Simulation summary

Formula; Functional; Remark; Step attachment energy at the ascending step edge, relative to the terrace (negative if bound to the step) [eV]
single Ru atom adsorbed at an A-type, square-microfaceted step of Cu(111); r2SCAN+rVV10; the adatom is metastable, as it's lower once it enters or rearranges the surface; -0.979